{"compound": "amorphous In-Ga-Zn oxide (In:Ga:Zn = 5:1:6)", "system": "Zn atom (bonded to 4 O; to 5 O without the defect; 2.42 Å from the defect) at an O vacancy (charge +2; the missing O was bonded to 1 In and 3 Zn; nearest metals Zn at 1.8 Å, Zn at 2.4 Å, Zn at 2.5 Å, Zn at 2.9 Å and In at 3.2 Å)", "method": "LAK on r²SCAN geometries", "remark": "such values missed their lab check; a learned potential made the glass", "quadrupole coupling C_Q of ⁶⁷Zn [MHz]": 15.6}
{"compound": "non-crystalline In-Zn oxide of metal composition In:Zn = 1:1", "system": "Zn atom (bonded to 5 O; 3.69 Å from the defect) at an O vacancy holding one H (charge -1; as H on metal; the missing O was bonded to 1 In and 3 Zn; nearest metals Zn at 1.8 Å, Zn at 2.1 Å, In at 2.2 Å, Zn at 2.4 Å and Zn at 3.3 Å)", "method": "HSE06 on r²SCAN geometries", "remark": "such values missed their lab check; a learned potential made the glass; it may ionize in a larger cell; metals trap two of the electrons, and in HSE06 such forms are almost never as stable as charge +1", "quadrupole coupling C_Q of ⁶⁷Zn [MHz]": -17.0}
{"compound": "amorphous In-Ga-Zn-O (In:Ga:Zn = 1:3:6)", "system": "Zn atom (bonded to 4 O; 2.89 Å from the defect) at interstitial H (charge -1; as a hydroxyl; nearest metals Zn at 2.4 Å, Zn at 2.7 Å, In at 2.7 Å, In at 2.7 Å and In at 2.8 Å)", "method": "HSE06 on r²SCAN geometries", "remark": "such values missed their lab check; a learned potential made the glass; metals trap two of the electrons, and in HSE06 such forms are almost never as stable as charge +1; includes a lasting rearrangement of the glass", "quadrupole coupling C_Q of ⁶⁷Zn [MHz]": 33.9}
{"compound": "amorphous In-Ga-Zn-O (In:Ga:Zn = 2:2:1)", "system": "Zn atom (bonded to 5 O at 1.99 to 2.43 Å), defect-free, quenched sample 6", "method": "r2SCAN", "remark": "such values missed their lab check; a learned potential made the glass", "quadrupole coupling C_Q of ⁶⁷Zn [MHz]": -21.8, "field-gradient asymmetry η": 0.53}